Simulation summary

RPBE predicts that Al/NiAl(110) (single adatom, bare surface) (remark: the same calculation in r2SCAN+rVV10 missed its lab check on barriers) has an Ea for hopping along the fast-diffusion direction of 0.241 eV and a hopping diffusion barrier along the second easiest direction of 0.515 eV.

RPBE gives an isolated Ag adatom on clean β-Mo₂N(001) (remark: the same calculation in r2SCAN+rVV10 missed its lab check on barriers) an Ea for hopping along the fast-diffusion direction of 0.605 eV and a hopping diffusion barrier along the second easiest direction of 0.665 eV.

PBEsol gives a single Mo adatom on Ru(0001) with Pb in a quarter of its top layer (remark: not checked against measurements; the adatom is metastable, as it's lower once it enters or rearranges the surface; the added element's arrangement is assumed) an Ea for hopping along the fast-diffusion direction of 1.796 eV and an exchange-mechanism migration barrier of the adatom at the surface of 1.662 eV.

PBEsol predicts that Pd/Pd(100), single adatom (remark: the same calculation in r2SCAN+rVV10 missed its lab check on barriers) has an Ea for hopping along the fast-diffusion direction of 0.832 eV and an exchange-mechanism migration barrier of the adatom at the surface of 0.934 eV.

r2SCAN+rVV10 predicts that C/TiC(100) (single adatom, bare surface) (remark: this method missed its lab check on barriers) has an Ea for hopping along the fast-diffusion direction of 1.333 eV.

r2SCAN+rVV10 predicts that a Mo monomer on Zn(0001) (remark: this method missed its lab check on barriers; functionals disagree on its spin) has an Ea for hopping along the fast-diffusion direction of 0.502 eV.

r2SCAN+rVV10 gives a single adsorbed rhodium atom on a pseudomorphic rhodium double layer supported on Ir(111) (remark: not checked against measurements; the program warned about an electronic state; functionals disagree on its spin; the slab's magnetism may be an artefact; the added element's arrangement is assumed) an Ea for hopping along the fast-diffusion direction of 0.236 eV.

RPBE gives a single Rh adatom on Rh(111) with 25% of the surface-layer atoms replaced by Pd (remark: not checked against measurements; functionals disagree on its spin; the added element's arrangement is assumed) an Ea for hopping along the fast-diffusion direction of 0.482 eV.

r2SCAN+rVV10 predicts that an Ir monomer on Ta(110) (remark: this method missed its lab check on barriers) has an Ea for hopping along the fast-diffusion direction of 0.792 eV.

RPBE predicts that the Ru adatom on pseudomorphic 2 ML Cu/Co(0001) (remark: not checked against measurements; the added element's arrangement is assumed) has an Ea for hopping along the fast-diffusion direction of 0.051 eV.

RPBE predicts that H/TiN(100) (single adatom, bare surface) (remark: the same calculation in r2SCAN+rVV10 missed its lab check on barriers; the program warned about an electronic state) has an Ea for hopping along the fast-diffusion direction of 0.561 eV.

r2SCAN+rVV10 predicts that a single Co adatom on 1 ML pseudomorphic Ta/Mo(110) (remark: not checked against measurements; functionals disagree on its spin; the added element's arrangement is assumed) has an Ea for hopping along the fast-diffusion direction of 0.412 eV.

rev-vdW-DF2 predicts that a single Co adatom on bare θ-TaN(0001), ending in Ta (remark: the same calculation in r2SCAN+rVV10 missed its lab check on barriers; functionals disagree on its spin) has an Ea for hopping along the fast-diffusion direction of 0.338 eV.

rev-vdW-DF2 gives a single Cu adatom on monolayer WSe2 (remark: the same calculation in r2SCAN+rVV10 missed its lab check on barriers) an Ea for hopping along the fast-diffusion direction of 0.139 eV.

r2SCAN+rVV10 predicts that an isolated Cu adatom on W(110) whose top layer contains Sb at a fraction of 1/4 (remark: not checked against measurements; a lower route may have been missed; the added element's arrangement is assumed) has an Ea for hopping along the fast-diffusion direction of 0.769 eV and an exchange-mechanism migration barrier of the adatom at the surface of 0.912 eV.

r2SCAN+rVV10 gives Cu/Cu(111), single adatom (remark: this method missed its lab check on barriers) an Ea for hopping along the fast-diffusion direction of 0.058 eV.